Simulation summary

Ba₃Nb₂O₉Sr (space group #164), Sn atom occupying a Nb lattice site, 1 in 4 | DFT-LDA | net spin magnetic moment per cell 0.984 μ_B | largest atomic spin magnetic moment 0.298 μ_B
AsIn₄N₂P (space group #111), Si atom occupying a P lattice site, 1 in 4 | DFT (PBEsol) (remark: doubtful) | net spin magnetic moment per cell 0.244 μ_B | largest atomic spin magnetic moment 0.031 μ_B
BeP₂ (space group #14), neutral Be antisite on the P site (site 2 of 4), 24-atom cell | PBEsol+U (remark: doubtful) | net spin magnetic moment per cell 0.332 μ_B | largest atomic spin magnetic moment 0.057 μ_B
Mn₂O₇Sr₃ (space group #139), neutral O vacancy (site 3 of 3), 48-atom cell | r2SCAN+rVV10 (remark: not the ground state) | net spin magnetic moment per cell 26 μ_B | largest atomic spin magnetic moment 2.959 μ_B
Pb₃Se₄Sn (space group #65), Bi atom occupying a Pb lattice site (site 2 of 2), 16.7% Bi | LDA (VWN) (remark: doubtful) | net spin magnetic moment per cell 0.000 μ_B | largest atomic spin magnetic moment 0.000 μ_B
Cd₃Mg₂S₄Te (space group #119), Ga atom occupying a Cd lattice site (next to 4 S), 1 in 15 | r2SCAN+D3(BJ) (remark: doubtful) | net spin magnetic moment per cell 0.250 μ_B | largest atomic spin magnetic moment 0.054 μ_B
Ba₂CdO₆Po (space group #225), As atom occupying a Po lattice site, 1 in 4 | TASK | net spin magnetic moment per cell 0.991 μ_B | largest atomic spin magnetic moment 0.152 μ_B
scheelite-type O₄VY, Cd atom occupying a vanadium lattice site, 1 in 4 | r2SCAN meta-GGA | net spin magnetic moment per cell 3 μ_B | largest atomic spin magnetic moment 0.627 μ_B
Ga₃In₅Se₄Te₄ (space group #156), As atom occupying a Se lattice site (site 2 of 4), 1 in 12 | r2SCAN+D3(BJ)-ATM (remark: doubtful: the moment doesn't fit the electron count, so bands are partly filled on this k-mesh) | net spin magnetic moment per cell 0.556 μ_B | largest atomic spin magnetic moment 0.125 μ_B
F₅Mo (space group #15), neutral Ar in an interstitial position, 36-atom cell | rVV10 | net spin magnetic moment per cell 6 μ_B | largest atomic spin magnetic moment 0.979 μ_B
LiLa2FeO6 (space group R-3), Br substituting for Fe, 1 in 4 | PBEsol+SOC (remark: not the ground state) | net spin magnetic moment per cell 8.978 μ_B | largest atomic spin magnetic moment 2.285 μ_B | largest magnitude of the atomic orbital moment μL 0.002 μ_B
CdCsKPb (space group #40), Ga atom occupying a Pb lattice site, 1 in 8 | DFT (PBEsol) | net spin magnetic moment per cell 1 μ_B | largest atomic spin magnetic moment 0.136 μ_B
AlMnS₇Y₃ (space group #173), As atom occupying a S lattice site (site 3 of 3), 1 in 14 | r2SCAN meta-GGA (remark: not the ground state) | net spin magnetic moment per cell 9 μ_B | largest atomic spin magnetic moment 4.154 μ_B
Cs₃FH₂ (space group #164), neutral Cs vacancy (next to 6 H), 24-atom cell | MN15-L | net spin magnetic moment per cell 1 μ_B | largest atomic spin magnetic moment 0.079 μ_B
K₂O₄Zn₃ (space group #15), neutral Zn vacancy (site 1 of 2), 36-atom cell | r2SCAN+rVV10 | net spin magnetic moment per cell 1.987 μ_B | largest atomic spin magnetic moment 0.202 μ_B
SrLaCoH6 (space group F-43m), neutral Co vacancy, 36-atom cell | r2SCAN meta-GGA (remark: doubtful) | net spin magnetic moment per cell 5 μ_B